Simulation summary

[PBEsol+DMFT] TiPt2S6 [R-3]: largest long-lived d-shell local moment in the paramagnetic state = 0.000 μB, max. instantaneous d moment = 1.405 μB
[PBEsol+DMFT] TaTi [P-3m1, #164], 2/2 SL: largest long-lived d-shell local moment in the paramagnetic state = 0.190 μB, max. instantaneous d moment = 1.660 μB, quasiparticle mass enhancement = 1.120